Calculations on Ca substituting for Mg (site 3 of 3) in Mg5Y3 [Cmmm] (1 in 20) with r2SCAN+SOC (remark: doubtful: it includes the strain energy of another functional's geometry) yield a substitution energy of 0.8 eV.
Calculations on a Sn-on-Zn substitution in Mg3PtPd2Zn3 [#189] (substitution level 1/9) with BEEF-vdW (remark: doubtful: it includes the strain energy of another functional's geometry) yield a substitution energy of 0.1 eV.
Calculations on a Ti-on-Cd substitution in wurtz-stannite Cu2CdSiS4 (substitution level 1/4) with r2SCAN+rVV10 (remark: doubtful: it includes the strain energy of another functional's geometry) yield a substitution energy of -0.6 eV.
Calculations on a Nb-on-Hf substitution (site 1 of 2) in Hf4TaSe10 [#2] (substitution level 1/8) with optB86b-vdW (remark: doubtful: it includes the strain energy of another functional's geometry) yield a substitution energy of 1.8 eV.
With AM05, we obtain for Rh substituting for Zn in spinel ZnGa2O4 [Fd-3m] (1 in 4) (remark: doubtful: it includes the strain energy of another functional's geometry) a substitution energy of 4.7 eV.
Calculations on Sr substituting for Lu in LuIr3B2 [P6/mmm] (1 in 6) with r²SCAN yield a substitution energy of 1.4 eV.
Calculations on a S-on-Se substitution (next to 4 Cr) in MgCr5Se8 [#119] (substitution level 1/16) with PET-OMat-S (machine-learned potential) yield a substitution energy of -0.3 eV.
With LDA, we obtain for a Re-on-Mn substitution in WMn4Al [#216] (substitution level 1/16) (remark: doubtful: it includes the strain energy of another functional's geometry) a substitution energy of 0.7 eV.
Calculations on an Y-on-Au substitution in blue gold (AuIn2) (substitution level 1/8) with r2SCAN+D3(BJ) yield a substitution energy of 1.5 eV.
Calculations on an O-on-N substitution in Al4NPAs2 [#25] (substitution level 1/4) with r²SCAN yield a substitution energy of -2.4 eV.
Calculations on Rh substituting for Co in B2 CoAl [Pm-3m] (1 in 16) with LDA (remark: doubtful: it includes the strain energy of another functional's geometry) yield a substitution energy of -0.6 eV.
Calculations on an As-on-Sn substitution (next to 2 Si and 2 Sn) in SiSn [#1] (substitution level 1/16) with MACE-MPA-0 (machine-learned potential) yield a substitution energy of -0.3 eV.